Calculated properties

Al₃Pd₂ (P3̄m1, #164), free-standing 1.48 nm thick (11-20) film, 7 atomic layers thick, [0001] transport at 300 K, states projected onto atom-centered spheres | r2SCAN | proportion of the total ballistic conductance G_bal on the Al and Pd atoms of plane 1 from the top 17.6 % | proportion of the total ballistic conductance G_bal on the Al and Pd atoms of plane 2 from the top 14.6 % | proportion of the total ballistic conductance G_bal on the Al and Pd atoms of plane 3 from the top 11.9 % | proportion of the total ballistic conductance G_bal on the Al and Pd atoms of plane 4 from the top 12.0 %
thermal ALD of CoSi2 on Co/Si-terminated CoSi2(110) from CoH(PF3)4, then SiCl4, then H2, doses: 10 Pa for 2 s then 100 Pa for 10 s then 100 Pa for 10 s, with 5 s purges | a mean-field microkinetic model on r²SCAN+rVV10//rev-vdW-DF2 (worse than guessing on published processes) (remark: this model missed its lab check; growth from the precursor alone may be false; some by-products' volatility is assumed; no growth of CoSi2; that may be false, as this functional puts deposition too far uphill; not yet steady) | net Co growth per cycle at 300 °C 0.00 atoms/nm² | net Si growth per cycle at 300 °C 0.010 atoms/nm² | net Co growth per cycle at 400 °C 0.00 atoms/nm² | net Si growth per cycle at 400 °C 0.0060 atoms/nm²
amorphous W₃₆Si₁₄N₅₀ with one W atom replaced by Ge, averaged over the different sites | r2SCAN (remark: a learned potential made the glass) | Bader charge of Ge 0.77 e | Bader atomic volume of Ge 13.7 Å³ | on-site magnetic moment of Ge 0 μB | NN distance around Ge 1.96 Å
V_Ga near the interface of SiO₂ on polar GaN surfaces, GaN (0001) Ga-face against SiO₂, interface 1, 6.0 Å into GaN, site bonded to 4 N | HISS (remark: one site in one model; a metastable level in HSE06; the defect moves or rebonds away from this site; not converged with the cell's size; an unsure charge correction; the same calculation in HSE06 missed its lab check) | Fermi level position above the GaN VBM where the stable charge state changes between +3 and +2 1.64 eV
copper (Cu) (Fm3̄m, #225), V-O pair (V on Cu's site and interstitial O), 108-site cell, d_pair = 1.76 Å, 3 host neighbors in common, CN(O–Cu) = 3 | r2SCAN | shortest oxygen-copper distance 1.86 Å
perovskite BaTiO3 with 2 Ca for Ba and 2 Hf for Ti in 8 formula units, one quasi-random cell, stress-free, space group Cm, pseudocubic axes a ≤ b ≤ c | PBEsol (remark: not checked against measurements; its symmetry isn't settled; includes local shifts around the defects) | mean Ti polar displacement ⟨ua⟩ 0.050 Å | average b-axis polar displacement of titanium atoms 0.050 Å | average c-axis polar displacement of titanium atoms 0.222 Å
non-crystalline In-Zn oxide of metal composition In:Zn = 1:1, Zn atom (neighbours O at 1.92, 1.96 and 1.97 Å; H at 1.64 Å; nearest metal Zn at 2.71 Å; 1.64 Å from the defect) at interstitial H (charge -1; as H on metal; nearest metals Zn at 1.6 Å, In at 1.9 Å, Zn at 2.2 Å, In at 3.2 Å and In at 3.2 Å) | r2SCAN (remark: not checked against measurements; a learned potential made the glass; usually not the lowest form at this charge; without the cell's charged background, about 0.2 eV higher per unit of positive charge; with the core hole its sign may differ) | Zn 1s BE shift (initial state only) vs. mean Zn BE of the defect-free film 0.43 eV | initial-state Zn 1s core-level shift (CLS) from the same atom's binding energy in the pristine structure 0.08 eV
β-Si3N4(0001) with 6.0 NH2 and 6.0 NH per nm², etch step (*N)2(*NH)SiCl + HF(g) → (*N)(*NH)SiClF + *NH (HF breaking the Si-N back bond (to *N)), 1.50 nm² cell | rev-vdW-DF2//r²SCAN+rVV10 (remark: r2SCAN+rVV10 missed its lab check on barriers; a higher saddle may lie on the way; the saddle covers only a later part of the step; the saddle covers only part of the step) | reverse barrier 0.54 eV
bixbyite indium sesquioxide (Ia3̄, #206), Ba_{In}, 1 × 10²⁰ cm⁻³ defects in the -1 charge state on S₆ indium sites, excluding phonon scattering by free carriers | HSE06 (partly with r²SCAN force constants) + T-matrix and Boltzmann transport (remark: the same calculation in r2SCAN missed its lab check on dopants that give free carriers; rough, as an atom is too loosely held to be harmonic) | lattice thermal conductivity κL at 300 K in the mass-only approximation for defect scattering 12.7 W/m·K
tetragonal germanium oxide, N_{O}-Al_{Ge} associate, charge +4, C1 symmetry, local vibrational mode: the 3rd highest of 4 found about its light atoms, mainly a stretch of O-Al | HSE06 at r²SCAN's lattice (remark: its lab check passed, but had no case like this; the defect has a further local mode, which wasn't calculated; further local modes may be missing) | harmonic wavenumber ν̃ 959 cm^-1
amorphous In-Ga-Zn-O (In:Ga:Zn = 2:1:3), O atom (bonded to 1 In and 3 Zn; 2.24 Å from the defect) at an O vacancy holding one H (charge -1; as H on metal; the missing O was bonded to 3 In and 1 Zn; nearest metals In at 2.0 Å, Zn at 2.4 Å, In at 2.4 Å, In at 2.5 Å and Zn at 2.9 Å) | LAK on r²SCAN geometries (remark: such values missed their lab check; a learned potential made the glass; metals trap two of the electrons, and in HSE06 such forms are almost never as stable as charge +1; includes a lasting rearrangement of the glass) | ¹⁷O quadrupolar coupling constant C_Q 2.64 MHz
monoclinic hafnium dioxide (P2₁/c, #14), W_{Hf}-Si_{Hf} associate, charge +1, spin 1/2, about C1 symmetry, nucleus: W with 7 O at 1.91 to 2.22 Å, part of the defect and with the most spin | DD-PBE0 on HSE06 geometries (remark: transition-metal guests' couplings missed their lab check; the orbital term is left out, and may be large; the isotropic part lacks core polarization) | axial hyperfine parameter b for ¹⁸³W (with A∥ = a + 2b) -35.2 MHz
initially bare cubic TaN(100), then modified (N replaced by 3 F: 2.6 per nm²), recoil ejection of F from the surface, topmost F, bonded to 1 surface Ta atom, initial velocity along the outward normal, 0.77 nm² supercell, T = 0 K | r2SCAN (remark: not checked against measurements; r2SCAN probably overstates the slab's magnetism) | unrelaxed removal energy of neutral F (all atoms fixed) 6.09 eV
cassiterite (stannic oxide), Os_{Sn}, spin magnetic moments of 1 and 0 μB in charge states +3 and +2, respectively | r2SCAN (remark: one charge would lose its carrier to a band) | ΔQ (+3/+2) 1.80 amu^½ Å | maximum atomic displacement between charge states +3 and +2 0.07 Å
gaseous Ru(OAc), name: (acetato)ruthenium | G0W0@ωB97X-D3(BJ)//ωB97X-D3(BJ) (remark: not checked against measurements) | EB of occupied level 7 (numbered from the HOMO, degenerate levels grouped) 11.2 eV | EB of occupied level 8 (numbered from the HOMO, degenerate levels grouped) 11.3 eV | EB of occupied level 9 (numbered from the HOMO, degenerate levels grouped) 13.3 eV | EB of occupied level 10 (numbered from the HOMO, degenerate levels grouped) 13.9 eV | EB of occupied level 11 (numbered from the HOMO, degenerate levels grouped) 15.3 eV | EB of occupied level 12 (numbered from the HOMO, degenerate levels grouped) 15.4 eV
aqueous oxidation of the Si-Si bond of SiH2-SiH2 in the ring SiH2(SiH2)4 (a cluster model of amorphous silicon) by H2O2, alternative to the lowest reaction path found, via single-step oxidation, 3 extra explicit waters, c(etchant) = 1 mol/L | LC-ωPBE-D3(BJ)/SMD//B3LYP-D4 (remark: this method missed its lab check) | Gibbs energy of activation at 25 °C taken as the largest increase from the reactants or any preceding minimum 159.3 kJ mol⁻¹
non-crystalline Ga-Zn oxide of metal composition Ga:Zn = 5:1, O atom (bonded to 1 Ga and 2 Zn; 3.44 Å from the defect) at interstitial H (charge -1; as H on metal; nearest metals Ga at 1.7 Å, Ga at 1.8 Å, Ga at 2.8 Å, Ga at 3.0 Å and Ga at 3.6 Å) | HSE06 on r²SCAN geometries (remark: such values missed their lab check; a learned potential made the glass; usually not the lowest form at this charge; includes a lasting rearrangement of the glass) | ¹⁷O quadrupolar coupling constant C_Q 4.86 MHz
α-cristobalite SiO₂(101) surface with 4.9 single silanol groups/nm², reaction O-SiHCl2* + H2O2 → O-SiHCl(OOH)* + HCl (co-reactant's ligand exchange; following O-H* + SiHCl3 → O-SiHCl2* + HCl; the grafted Si is bonded to one O of the surface), periodic cell with a 1.63 nm² cross section | r²SCAN+rVV10 (remark: so low a frequency is only rough) | lower bound on the imaginary barrier frequency ω‡ 70 cm^-1
Si₃H₈* → SiH₃SiH₂SiH₂* + H* on Ru/Si-terminated CsCl-type RuSi(110) with 12.3 O/nm² preadsorbed, simulation cell of 0.97 nm² in the surface plane | harmonic transition-state theory on RPBE//rev-vdW-DF2 (remark: the layer has a lower arrangement that the search missed; the surface itself rearranges; counts from the reactant's rearranged layer; the search may have missed a lower arrangement of the layer; may include a further rebuilding of the surface; any barrier to entering the layer is left out) | log10 of the unblocked reaction probability per gas-surface encounter at 300 °C (no blocking by the layer) -18.2
the reaction SiH3CH3* → SiH2CH3* + H* on Si-terminated NbSi2(10-12) precovered with 5.2 I per nm², 1.53 nm² cell | RPBE//rev-vdW-DF2 (remark: the surface itself rearranges; the layer rearranges into a higher form than its reference, and a lower one may exist; it binds differently on the clean surface) | transition-state destabilization relative to the clean surface, both energies referenced to the gas (positive = less stable) 0.56 eV
amorphous In-Ga-Zn oxide (In:Ga:Zn = 4:2:3), O atom (neighbours Ga at 1.87 Å (which has 4 O), In at 2.13 Å (6 O), In at 2.16 Å (5 O)), defect-free, quenched sample 6, 1 eV broadening, energy scale calibrated to ZnO's measured peak | LAK with a full core hole on r²SCAN geometries (remark: not checked against measurements; a learned potential made the glass) | O K-edge absorption cross section at the 1st of 5 peaks 0.93 Mb | cross section at the 2nd of 5 maxima in the O K-edge NEXAFS 0.69 Mb | σ_peak (O K-edge XAS, peak 3 of 5) 0.67 Mb | σ_abs at the 4th of 5 O K-edge maxima 0.41 Mb | σ_abs at the 5th of 5 O K-edge maxima 0.47 Mb
B3 aluminum arsenide, Mn_{Al}, energetically preferred configuration in each charge state | HSE06 (remark: a charge isn't stable at this strain; not checked against measurements) | change in defect formation energy at +2% biaxial strain in the (001) plane, most favorable orientation, charge state +1, Fermi level at the VBM 4 meV | strain-induced shift in formation energy for the lowest-energy defect orientation, uniaxial stress along [110], -1% strain, q = +1, EF = E_VBM 37 meV
cubic yttrium(III) oxide (Ia3̄, #206), N_{O}-Al_{Y} associate, charge 0, spin 1/2, on the Y site with 6 O at a mean 2.28 Å, about C1 symmetry, nucleus: Y with 5 O at 2.17 to 2.36 Å and 1 N at 2.56 Å, 2.56 Å from the atom with the most spin | DD-PBE0 on HSE06 geometries | local spin population from Voronoi analysis 0.022 electrons
Ag interstitial in amorphous SiOCN with an H content of 11%, q = -1 e, Fermi level in mid-gap, arithmetic mean over the global-minimum sites of the cells | DD-PBE0 on r²SCAN geometries (remark: not checked against measurements; the glass is a bond-switching model) | solution energy relative to an isolated Ag atom 0.26 eV